Simulation summary

Within DFT (r2SCAN), AlCrVC (space group P-6m2) is found to have a Cr quadrupolar coupling constant CQ (absolute value) of 3.30 MHz, a highest nuclear quadrupole resonance frequency of chromium of 1.68 MHz, a main component Vzz of the EFG tensor at C of 0.22 ×10²¹ V/m² and an EFG asymmetry (C) of 0.78.